First-principles data

With DD-PBE0, we obtain for an interstitially incorporated O2 molecule in amorphous InGaZnO4 prepared by melt quenching at 3 K/ps (at the edge of a void, settling at charge 0 as a triplet O2 molecule attached by a 2.43 Å O–Zn bond, the remaining O having zero metal coordination) (remark: a learned potential made the glass; not checked against measurements, and a related check on crystals missed; one site in one model) a (-1/-2) double acceptor level below the conduction band of 0.97 eV.